{"formula": "tantalum (Ta)", "sg": "P4₂/mnm", "case": "vacancy-trapped hydrogen, the lowest of the inequivalent Ta sites", "xc": "RPBE on rescaled r2SCAN geometries", "remark": "not checked against measurements", "log10 of the vacancy concentration per host atom required to trap 50% of the H at 100 °C": -4.3, "log10 of the vacancy concentration per host atom required to trap 50% of the H at 400 °C": -2.6, "log10 of the vacancy concentration per host atom required to trap 50% of the H at 800 °C": -1.8}
{"formula": "TaTiN₂", "sg": "I4₁/amd", "case": "H bound to the N vacancy", "xc": "r2SCAN+rVV10 on rescaled r2SCAN geometries", "remark": "not checked against measurements; the real crystal is probably full of vacancies, unlike this ideal one", "log10 of the vacancy concentration per host atom required to trap 50% of the H at 100 °C": -33.3, "log10 of the vacancy concentration per host atom required to trap 50% of the H at 400 °C": -18.6, "log10 of the vacancy concentration per host atom required to trap 50% of the H at 800 °C": -11.8}
{"formula": "tungsten disilicide (WSi₂)", "sg": "I4/mmm", "case": "H bound to the W vacancy", "xc": "r2SCAN+rVV10 on rescaled r2SCAN geometries", "remark": "not checked against measurements", "log10 of the vacancy concentration per host atom required to trap 50% of the H at 100 °C": -11.1, "log10 of the vacancy concentration per host atom required to trap 50% of the H at 400 °C": -6.4, "log10 of the vacancy concentration per host atom required to trap 50% of the H at 800 °C": -4.3}